First-principles data

SSe2Zn3(100) slab [I-4m2, No. 119], film thickness 3.9 Å | r2SCAN+D4 | E_vac − E_VBM 6.1 eV
VCoNi2Si5 (vanadium cobalt nickel silicide) [Imm2, No. 44] | PET-OMat-S (machine-learned potential) | minimum optical phonon frequency ω_min at the Γ point (imaginary modes negative) 107.3 cm⁻¹